First-principles data

* NiCo2Si3P6 (C2), at 8 GPa: HSE06 hybrid DFT (remark: doubtful: the cells may differ in a second way, such as a distortion that only some of them made, so their differences needn't come from the stated change) lowest optical phonon at the zone centre (negative if imaginary) 68.01 cm⁻¹
* Sn2Ag (Fm-3m), (111) plane strained biaxially by -1.6%: HSE06 hybrid DFT lowest optical phonon at the zone centre (negative if imaginary) 76.91 cm⁻¹
* NaBrF2 (P6_3/mmc), -1.5% axial strain in the [0001] direction: DFT (PBEsol) lowest optical phonon at the zone centre (negative if imaginary) -35.92 cm⁻¹, mean electronic relative permittivity 2.443, long-wavelength refractive index (mean over directions) 1.563, birefringence (extraordinary less ordinary index) 0.257
* AlB5N6 (P3m1), (0001) plane strained biaxially by +1.5%: r2SCAN meta-GGA lowest optical phonon at the zone centre (negative if imaginary) 164.6 cm⁻¹, mean lattice thermal conductivity at 300 K 158.8 W/(m K), lattice thermal conductivity across the c axis at 300 K 201.3 W/(m K), mean lattice thermal conductivity at 300 K with a single isotope of each element 192.2 W/(m K)
* Tl2HSBr (P2_1/m), +2% axial strain in the [100] direction: r2SCAN meta-GGA lowest optical phonon at the zone centre (negative if imaginary) 22.84 cm⁻¹, mean electronic relative permittivity 5.566, long-wavelength refractive index (mean over directions) 2.359
* Al4GaP5 (I-4m2), lattice fixed to that of GaAl4As5: r2SCAN meta-GGA lowest optical phonon at the zone centre (negative if imaginary) 91.85 cm⁻¹, mean electronic relative permittivity 8.021, long-wavelength refractive index (mean over directions) 2.832, birefringence (extraordinary less ordinary index) -0.009
* InCsTe2 (I-4m2): PET-OMat-S (machine-learned potential) lowest optical phonon at the zone centre (negative if imaginary) 44.06 cm⁻¹, mean lattice thermal conductivity at 300 K 0.965 W/(m K), lattice thermal conductivity across the c axis at 300 K 1.204 W/(m K), lattice thermal conductivity along the c axis at 300 K 0.487 W/(m K), mean lattice thermal conductivity at 300 K with a single isotope of each element 0.971 W/(m K)
* Mn3MgSeSTe2 (Pm), lattice fixed to that of MgCd3SeSTe2: DFT (PBEsol) lowest optical phonon at the zone centre (negative if imaginary) 43.73 cm⁻¹
* TiTe3 (P4/mmm): HSE06 hybrid DFT lowest optical phonon at the zone centre (negative if imaginary) 60.77 cm⁻¹
* gittinsite (ZrCaSi2O7): DFT (PBEsol) lowest optical phonon at the zone centre (negative if imaginary) 82.76 cm⁻¹, mean electronic relative permittivity 3.411, long-wavelength refractive index (mean over directions) 1.847; vs expt.: refractive index 1.736 (gittinsite, at 589 nm)
* AlPtCoTi (I-4m2): r2SCAN meta-GGA lowest optical phonon at the zone centre (negative if imaginary) 118.8 cm⁻¹
* TaMo3Se7Te (P3m1), at 1.5 GPa: rVV10 lowest optical phonon at the zone centre (negative if imaginary) 17.46 cm⁻¹